DFT results

Calculations on CH₂CH₂I adsorbed on Ir(111) with a precoverage of 2.9 PF₃ nm⁻² (1.03 nm² cell) with rev-vdW-DF2 yield a shortest C–Ir bond length between adsorbate and surface of 2.14 Å, a shortest I–Ir bond length between adsorbate and surface of 2.70 Å, a maximum C-H bond length within the adsorbate of 1.11 Å, an intramolecular C–C bond length of the adsorbed species of 1.48 Å and a d(C–I) in the adsorbate of 2.27 Å.